Simulation summary

Crystal  Space group  Case  Theory  Result
GeTe  -  sheet, -0.5% biaxial strain in its plane  DFT (PBEsol)  strain energy Es 0.624 meV atom⁻¹; average in-plane stress (tensile positive) -0.350 N/m
wurtzite AlAs  P63mc  +1.5% uniaxial strain along [1-100], other dimensions held  DFT-LDA  mean nearest-neighbour (NN) spacing 2.453 Å; d_min(Al–first shell) 2.453 Å; maximum first-shell Al–neighbour separation r_max 2.461 Å